compound  symmetry  case  method  remark  result
CuGa3As2Se2  P-4m2  -  HSE06  -  BTE-calculated κ_latt in the direction of easiest heat flow at 300 K (DFT-HSE06) 11.51 W/(m K)
Rh4SnSb12  Im-3  -  G0W0@r²SCAN  -  τ_e at 2 eV (G₀W₀) 10.7 fs; inelastic mean free path (IMFP) of 2 eV electrons from G₀W₀ 6.7 nm; inelastic mean free path (IMFP) of 5 eV electrons from G₀W₀ 1.2 nm; inelastic lifetime τ of 2 eV holes in the G0W0 approximation 16.1 fs; hole IMFP at 2 eV (G0W0) 3.7 nm
Tb2Al3Ge4  Cmce  -  PBEsol  -  average volume per atom 18.9 Å3/atom
BaLaSmCuO5  Cmmm  temperature: 300  HSE06  -  relative contribution of four-phonon processes to the scattering of heat-carrying modes at 300 K, from the Boltzmann transport equation with HSE06 12.9 %; mean free path above which phonons carry half of the heat at 300 K (Boltzmann transport, HSE06) 10.4 nm
BIBO (BIBO)  -  -  r²SCAN's bands fitted to HSE06's (with spin-orbit coupling)  -  E_g of the adopted band structure in HSE06 with spin-orbit interaction 4.93 eV
Sc6Ni2Cd  Immm  -  r²SCAN, for the best-conducting or the mean polarisation  above a zero of ε1 at 0.54 eV that is too damped to count  lowest plasmon resonance energy (max-conductivity or avg. polarization) 13.01 eV
CdZnTe2  R3m  -  G0W0@r²SCAN, with spin-orbit coupling where it matters, at 300 K  -  hole DOS effective mass (G0W0) 0.47 m_e
Gd3YO6 (21-31)  R-3  -  r2SCAN  -  surface energy per unit area 1.23 J/m²